Simulation summary

r2SCAN+rVV10 run on α-cristobalite SiO2(101) with 4.9 single silanols per nm², reaction Ge-O-H* + InMe3 → Ge-O-InMe2* + CH4 (next cycle's ligand exchange; following O-H* + GeCl4 → O-GeCl3* + HCl and then O-GeCl3* + H2O → O-GeCl2(OH)* + HCl and then O-GeCl2(OH)* + H2O → O-GeCl(OH)2* + HCl and then O-GeCl(OH)2* + H2O → O-Ge(OH)3* + HCl; the grafted Ge is bonded to one O of the surface), 1.63 nm² cell finished: ΔE_ZPE for the forward barrier from the adsorbed state = -0.10 eV, ΔZPE (separated reactants → transition state) = -0.06 eV, ZPE contribution to the adsorption energy of the intact reactant = 0.05 eV, reaction zero-point energy change ΔZPE (infinitely separated reactants to infinitely separated products) = 0.05 eV
r2SCAN+rVV10 run on dimerized silicon (100)-(2×1) with one Si–H bond per dimer atom, reaction Si-H* + W(NtBu)2(NMe2)2 → Si-NMe2* + WH(NtBu)2(NMe2) (ligand's swap with surface hydrogen), A_cell = 1.18 nm² finished: ΔE_ZPE for the forward barrier from the adsorbed state = 0.00 eV, ΔZPE (separated reactants → transition state) = 0.00 eV, ZPE contribution to the adsorption energy of the intact reactant = 0.00 eV, reaction zero-point energy change ΔZPE (infinitely separated reactants to infinitely separated products) = -0.01 eV
r2SCAN+rVV10 run on Ge(100)-(2×1), with one H on each dimer atom, etch step (*Ge)2Ge(OH)2 + H2O(g) + H2O(g) → (*Ge)Ge(OH)3 + *GeH + H2O(g) (H2O breaking the Ge-Ge back bond, with a second H2O as the proton's relay; once the site has reacted with 1 H2O), 1.28 nm² cell finished: ZPE(TS) − ZPE(adsorbed reactant) = -0.16 eV, ΔZPE (separated reactants → TS) = 0.05 eV, vibrational zero-point term in the energy of co-adsorption of both unreacted molecules = 0.21 eV, ZPVE term in ΔEr (sep. reactants → sep. products) = 0.00 eV